r²SCAN+rVV10 gives the reaction O-H* + AlMe3 → O-AlMe2* + CH4 (AlMe3 = trimethylaluminium) on amorphous SiO$_2$ with 4.1 OH/nm² (1.45 nm² supercell) (remark: not checked against measurements; one patch of a glass that a learned potential made; the slab has a lower form) a ΔE, separated reactants → adsorbed products of -2.64 eV, a reaction energy including product desorption, relative to the separated reactants of -2.43 eV and an energy required to desorb the gaseous product of 0.21 eV.
DFT (LDA) predicts that tetragonal (P42/nmc) HfO$_2$ with uncompensated O vacancies on 3.12% of the O sites (coherent with the polar phase's (111) plane at -2% biaxial strain, in its own energetically preferred orientation, Hf$_{32}$O$_{62}$ simulation cell) (remark: the same calculation in r2SCAN+rVV10 missed its lab check; the tetragonal cell is distorted, and is tetragonal only on average) has an energy relative to the polar orthorhombic Pca2_1 film of 32.1 meV per formula unit.
r²SCAN+rVV10 gives the reaction [C4H9S]* + HfCl4 → Cl* + [C4H9S]HfCl3 at a full inhibitor layer of butanethiol (bound by BuSH + OH* → C4H9S* + H2O; 3.0 per nm²) on hydroxylated monoclinic ZrO2(-111), with 4.5 bridging OH per nm² (1.33 nm² cell) (remark: not checked against measurements) a reaction energy including product desorption, relative to the separated reactants of 0.77 eV.
DD-PBE0 on HSE06 geometries gives a Sc interstitial defect (Sc$_{i}$) in Si (charge +1, spin 1, about C3v symmetry, nucleus: Si with 4 Si at 2.35 to 2.36 Å, 4.53 Å from the atom with the most spin, mean of 6 alike) (remark: the ground state is unsure; the isotropic part lacks core polarization) a ²⁹Si isotropic hyperfine coupling constant of -13.2 MHz and an A$_{dip}$(²⁹Si) (A∥ = A$_{iso}$ + 2A_dip) of -0.15 MHz.
PBEsol ΔSCF on HSE06 geometries predicts that a Si atom (bonded to 1 O at 1.68 Å and 3 Si at 2.37 to 2.46 Å; 1.4 Å from the defect's centre; 0.5 Å into the Si from the interface) at an O vacancy (charge 0; 0.2 Å into the amorphous Al2O3 from the interface) in a stack of Al2O3 on Si(001) (remark: atoms' shifts narrowly missed their lab check; one small model of the interface; includes a wider rearrangement of the stack; the frozen core made Si's shifts 12% too large in test molecules) has a Si 2p core-level shift relative to the same atom in the defect-free structure of -1.23 eV, a ΔE$_B$^initial(Si 2p) vs. the same atom without the defect of -0.99 eV and a final-state relaxation contribution to the Si 2p BE shift vs. the same atom with no defect of -0.24 eV.
rev-vdW-DF2 gives SiH$_2$Cl_ads on rhodium (111) (remark: some starts fell apart, so it may be short-lived) a shortest adsorbate-to-substrate Si–Rh bond distance of 2.28 Å, a shortest adsorbate-to-substrate Cl–Rh bond distance of 2.44 Å, a d_Si–H of the adsorbed species of 1.50 Å and a d_Si–Cl of the adsorbed species of 2.21 Å.
ωB97M-V//ωB97X-D3(BJ) predicts that RhCl2⁻ formation from gaseous RhCl2(NH2) by electron-induced dipolar dissociation with loss of NH2⁺ (remark: not checked against measurements; unsure, as CCSD(T) disagrees; a ground state's spin is unsure) has a 0 K thermochemical threshold energy of 9.68 eV.
r²SCAN+rVV10 predicts that SOCl$_2$ on TiN(111) with surface NH groups at full coverage in the next nitrogen lattice positions (molecular adsorption, coverage 1.08 nm⁻²) (remark: an idealized termination; at best metastable, as a reacted form is lower in r2SCAN+rVV10; a bond of the surface opens) has a shortest O(adsorbate)-Ti(surface) bond length of 1.89 Å, a shortest N-H···Cl hydrogen bond length, from surface H to acceptor Cl of 2.13 Å, a largest change in d(S–Cl) from the free to the adsorbed molecule of 0.305 Å and a largest change in d(S–O) from the free to the adsorbed molecule of 0.179 Å.
HSE06 on r²SCAN+rVV10 geometries gives a bilayer of WSSe (Se-W-S from the bottom) on MoSSe (Se-Mo-S from the bottom) in AbA CaC stacking (registry given bottom first, anions in caps, strained to a shared lattice constant a) (remark: not checked against measurements) a calculated band-gap energy of 1.10 eV.
DFT (PBEsol) gives rutile TiO2 with 1 Al for Ti and 1 interstitial H in 8 formula units (lowest arrangement found, (110) film clamped to the lattice of RuO2, space group P1, the ideal rutile cell's axes a ≤ b) (remark: not checked against measurements) a unit-cell dimension a of 4.444 Å, a b-axis lattice constant of 4.541 Å, a lattice parameter c of 3.094 Å, a volume per formula unit of 31.20 Å³ and a maximum absolute deviation of the lattice angles α, β, γ from 90° of 1.5 degrees.
ωB97M-V//PBE0-D3(BJ) gives the gas-phase reaction [In(OH)]2 → 2 In(OH) (remark: not checked against measurements) an enthalpy of dissociation at 298 K of 153.4 kJ/mol, a Gibbs free energy of reaction at 298 K and 1 bar of 105 kJ/mol, a Gibbs free energy of reaction at 500 K and 1 bar of 71 kJ/mol and a Gibbs free energy of reaction at 700 K and 1 bar of 39 kJ/mol.
ωB97X-D3(BJ) predicts that gaseous RuMe⁻ (triplet, anion of: methylruthenium) has a zero point energy (ZPE) of 0.906 eV, a lowest normal-mode frequency (harmonic) of 493 cm-1 and a highest normal-mode frequency (harmonic) of 3014 cm-1.
RPBE gives P substituting for Al at the Σ9 (221)[1-10] symmetric tilt grain boundary in CsCl-type NiAl (one solute atom per 0.74 nm²) (remark: not checked against measurements) an energy of the solute at its most stable segregation site minus that on a substitutional site in bulk NiAl of -0.93 eV.
PBE0-D3(BJ)//ωB97X-D3(BJ) predicts that the gas-phase dissociative electron attachment e⁻ + AsEt2 → AsEt + C2H5⁻ (remark: not checked against measurements) has a 0 K thermochemical threshold energy of 2.78 eV.
ωB97M-V/SMD//B3LYP-D4 with 12 explicit outer waters predicts that the formation of [La(NH$_3$)(H$_2$O)$_7$]³⁺ from [La(H$_2$O)$_9$]³⁺ and NH$_3$ in aqueous solution with release of 2 H$_2$O (remark: this method missed its lab check; the method's mean absolute error on like measurements is 1.8 log units) has a lg K for complex formation at 25 °C of 0.1 and a ΔG° of reaction at 25 °C of -0.4 kJ/mol.
transition-state theory on optB88-vdW//r²SCAN+rVV10 gives the reaction Ru(tmm)(CO)3 → Ru(tmm)(CO)2* + CO* (Ru(tmm)(CO)3 = tricarbonyl(trimethylenemethane)ruthenium) at a full inhibitor layer of 3-hexyne (bound by hexyne → C6H9* + ½ H2; 3.4 per nm²) on bare W(110) (1.48 nm² cell, gas at 10 Pa) (remark: not checked against measurements; a higher saddle may lie on the way; with estimated vibrations) an E$_a$(from adsorbed state, 250 °C) in the Arrhenius rate law of 2.56 eV, a log10 of the first-order rate constant for reaction of the adsorbed species, in s⁻¹, at 250 °C of -14.2, a decadic logarithm of the reverse reaction rate constant, k in s⁻¹, at 250 °C of -8.2 and a log10 of the reactive sticking coefficient at 250 °C of -27.1.
ωB97X-D3(BJ) gives gaseous SbH2F⁻ (doublet, anion of: fluorodihydridoantimony) a zero point energy (ZPE) of 0.339 eV.
PBEsol ΔSCF on r²SCAN+rVV10 geometries gives an N atom (bonded to C and N, and to Si of the surface) of intact adsorbed benzotriazole on bare Pnma-NiSi(010) (shortest cell edge along b) (θ = 0.89 nm⁻²) (remark: its lab check passed, but had no case like this; the thin slab distorts; the surface is metastable, as it has a lower form) a N 1s core-electron binding energy (CEBE) from E$_F$ on a scale anchored to one measured line of 399.31 eV.
transition-state theory on optB88-vdW//r²SCAN+rVV10 predicts that the reaction HfCl4 → HfCl3* + Cl* at a full inhibitor layer of aniline (bound by aniline → C6H6N* + H*; 4.5 per nm²) on bare C54-phase TiSi$_2$(001) (10 Pa gas pressure, 1.57 nm² cell) (remark: not checked against measurements; from a constrained structure, not a true saddle; the inhibitors move aside, over an unknown barrier; the product can fall back, so it assumes a further step that takes 1 s; the slab has a lower form; the top may be a constrained point on the way into the layer; with estimated vibrations) has a log10 of the site-normalised net rate (s⁻¹) at 150 °C, parallel reactions not considered of -32.8, a log10 of the site-normalised net rate (s⁻¹) at 250 °C, parallel reactions not considered of -29.2 and a log10 of the site-normalised net rate (s⁻¹) at 350 °C, parallel reactions not considered of -26.7.
ωB97M-V/C-PCM//B3LYP-D4 with no outer waters predicts that the aqueous ligand substitution [Sb(OH)$_6$]⁻ + HF → [SbF(OH)$_5$]⁻ + H$_2$O (remark: not checked against measurements, and ωB97M-V/SMD's mean absolute error on binding constants is 8.1 log units) has a log K at 25 °C of 8.6.
r²SCAN+rVV10 on r²SCAN geometries predicts that an interstitial Cu atom in organosilicate glass (SiCOH) with 25% CH$_2$ bridges (charge state +1, averaged over cells) (remark: not checked against measurements; the glass is a bond-switching model) has an activation barrier for moving 10 Å from the ground-state site of 0.79 eV.
RPBE//rev-vdW-DF2 gives the reaction CH3N(CH3)CHCH(CH3)O* → CH3N(CH2)CHCH(CH3)O* + H* on Si-terminated NiSi2(111) (remark: no saddle was found on the path) a barrier along the proposed path, relative to the adsorbed reactant of 0.89 eV.
DFT (r2SCAN) predicts that a Zn atom (bonded to 4 O; to 5 O without the defect; 2.29 Å from the defect) at an O vacancy holding one H (charge +1; as H on metal; the missing O was bonded to 1 In, 1 Ga and 2 Zn; nearest metals Zn at 2.1 Å, Ga at 2.1 Å, In at 2.1 Å, Zn at 2.3 Å and Zn at 3.3 Å) in amorphous-phase InGaZnO$_4$ (remark: such values missed their lab check; a learned potential made the glass) has a zinc-67 quadrupolar coupling C_Q of 29.9 MHz and an EFG tensor asymmetry of 0.42.
ωB97M-V//ωB97X-D3(BJ) predicts that the reaction SiH$_2$ClI(g) + e⁻ → SiH$_2$Cl⁺(g) + I(g) + 2e⁻ (remark: not checked against measurements) has a 0 K thermochemical threshold energy of 10.89 eV.
rev-vdW-DF2 predicts that the elementary step CH$_3$CH(CH$_3$)CH$_3$* + * → CH$_3$CH(CH$_2$)CH$_3$* + H* on Al$_3$Ta(110) with Al termination (remark: not checked against measurements) has a reaction energy for separately adsorbed reactants and products of 0.60 eV.
r²SCAN on r²SCAN+rVV10 geometries predicts that an N atom (bonded to 2 C and Zr, and to Ru of the surface; one of 2 alike) of intact adsorbed Zr(NMe2)4 on bare RuAl (110) substrate (θ = 1.00 nm⁻²) has an atoms-in-molecules (AIM) charge on N in the ground state of -1.22 e, a Bader charge of N with the core hole (hole charge included) of -1.19 e and an extra electrons in the adsorbate's Bader volumes with the core hole relative to the ground state (overestimate of charge transfer) of 0.61.
ωB97M-V/C-PCM//B3LYP-D4 predicts that the HF-assisted hydrolysis of the Si–Br bond in SiH$_3$-Br in aqueous solution (1 M etchant, 3 more waters treated explicitly, associative channel) (remark: this method missed its lab check; rough, as its top isn't a saddle) has a Gibbs free energy of activation ΔG‡ at 25 °C for the greatest climb from the reactants or any previously reached minimum (whether or not on the path) of 41.8 kJ/mol and a log10(k$_{Eyring}$/s⁻¹) per bond at 25 °C with 1 mol/L etchant of 5.5.
B2GP-PLYP-D3(BJ)//ωB97X-D3(BJ) gives the gas-phase dissociation GeMe3(NMe2) → GeMe2(NMe2) + CH3 (remark: not checked against measurements) a bond dissociation energy D_0 of 3.24 eV.
DFT (r2SCAN) gives a Ga atom (bonded to 4 O; 2.14 Å from the defect) at an O vacancy (charge 0; the missing O was bonded to 2 Ga and 1 Zn; nearest metals Ga at 1.4 Å, Zn at 1.8 Å, Ga at 2.1 Å, Ga at 3.3 Å and Zn at 3.3 Å) in amorphous Ga-Zn oxide (Ga:Zn = 1:1) (remark: such values missed their lab check; a learned potential made the glass) a C_Q(⁷¹Ga) of 21.8 MHz and an EFG tensor asymmetry of 0.51.
r²SCAN ΔSCF on r²SCAN+rVV10 geometries gives a surface O atom (bonded to H and Al, and to Ti of the adsorbate; donating 2 H bonds to O; 0.2 Å above the adsorbate-free surface's top heavy atom) beside intact adsorbed TiF4 on hydroxylated α-Al2O3(0001), with 15.3 bridging OH per nm² (coverage 0.73 per nm²) (remark: its lab check passed, but had no case like this) an O 1s core-electron binding energy (CEBE) from the adsorbate-free substrate's vacuum level on a scale anchored to one measured line of 536.59 eV, an O 1s binding energy shift relative to the substrate peak of 2.35 eV, an initial-state part of BE(O 1s) − BE(substrate O 1s) of 2.20 eV and a final-state contribution to the O 1s core-level shift relative to the substrate peak of 0.15 eV.
DFT (r2SCAN) gives dissolved Co in NbN (P-6m2) (rich limits set by the pure elements or spontaneous vacancies, ignoring other compounds) (remark: this method missed its lab check) an equilibrium activation energy for diffusion by the Nb vacancy mechanism, relative to its most stable site (Nb-rich limit) of 5.57 eV and an activation energy for Nb-vacancy-mediated diffusion at equilibrium under N-rich conditions, referenced to the most stable site of 2.91 eV.
PBE0-D3(BJ)//ωB97X-D3(BJ) predicts that the gas-phase dissociative ionization e⁻ + AlPhCl → AlPh + Cl⁺ + 2 e⁻ (remark: not checked against measurements) has a 0 K thermochemical threshold energy of 16.69 eV.